DFT results

Formula	Space group	Case	Theory	Remark	Result
Rb2LiRhBr6(10-10) slab	No. 164	slab thickness = 18.9 Å	HSE06	-	surface energy 0.09 J/m2
Nb2W4C3N3	No. 156	-	WC	doubtful: it includes the strain energy of another functional's geometry	energy of formation -0.61 eV/atom
PtTeSe4	No. 12	nanosheet, 1-layer slab	r²SCAN+D3(BJ)	-	electron affinity 4.53 eV
Na2ZrTeO6	No. 148	-	r²SCAN+rVV10	-	onset of strong absorption (10 per μm) 4.953 eV; reflectance at 589 nm 10.63 %; refractive index at 589 nm 1.967; extinction coefficient at 589 nm 0.000; refractive index at 193 nm 2.488; extinction coefficient at 193 nm 1.088
CaY2Au2CuIn3	No. 8	Pd_Au, 1 of 6 replaced	LDA	-	density of states within about 0.4 eV of the Fermi level 0.500 states/eV per atom
RaB2SnO6	No. 148	neutral B_i, 40-atom simulation cell, with respect to the elemental phases	r²SCAN+D3(BJ)-ATM	doubtful: the cell's symmetry or starting geometry may have kept it from a lower structure	defect formation energy 7.22 eV
YbRhIn5	No. 123	Ta_Yb, 1 of 4 replaced	PBEsol	doubtful	density of states within about 0.4 eV of the Fermi level 0.799 states/eV per atom
Fe6AlGaB	P-6	-	MS-B86bl	-	net moment 1.50 μB/atom
Ti2Al3	-	(100)-oriented film, thickness ≈ 8 Å, indexed as {110} in the underlying cubic cell, Mg substituted for the outermost Al	HISS	-	computed band gap 0.00 eV
EuGa2Al2	I4/mmm	-	r2SCAN	-	density of states within about 0.4 eV of the Fermi level 0.576 states/eV per atom; spin polarisation near the Fermi level 54.89 %; largest spin moment on one atom 6.506 μB
KLiCrO4	No. 82	-	PBEsol	doubtful: the cell is unstable against strain in DFT	elastic constant C11 41.39 GPa; elastic constant C12 20.61 GPa; elastic constant C13 22.94 GPa; elastic constant C33 33.97 GPa; elastic constant C44 -6.59 GPa
NbMoS3Se	No. 1	-	rev-vdW-DF2	-	density of states within about 0.4 eV of the Fermi level 0.562 states/eV per atom
SrCaAuAg	F-43m	(110) surface, 7.9 Å film	HISS	-	computed band gap 0.00 eV
CaTlI3	-	Pb_Tl in a sheet, 1 of 6 replaced	LDA	doubtful: it includes the strain energy of another functional's geometry	substitution energy 1.51 eV
Ga6PAs5	No. 146	neutral P_Ga (site 1 of 4), 24-atom simulation cell, with respect to the elemental phases	HSE06	doubtful: it includes the strain energy of another functional's geometry	defect formation energy 2.99 eV
ZrPt6Zn5	No. 65	-	HISS	-	density of states within about 0.4 eV of the Fermi level 0.188 states/eV per atom